Simulation summary

Within PBEsol, ordered Ge₀.₃₇₅Si₀.₆₂₅ (Pmm2, no. 25) (+3% (001) biaxial strain, out-of-plane dimension fixed) is found to have a lowest optical-branch frequency at the BZ center (negative for an imaginary mode) of 81.70 cm⁻¹. Within GFN1-xTB (tight binding), Ni₃Si (Pm-3m, no. 221) is found to have a lowest optical-branch frequency at the BZ center (negative for an imaginary mode) of -43.37 cm⁻¹.